Calculated properties

[optB88-vdW] monoclinic AlB6InN4P4 (Pm) (remark: doubtful: it includes the strain energy of another functional's geometry): formation energy referenced to the P21/m phases of InB3N2P2 and AlB3N2P2 = 20.40 meV/atom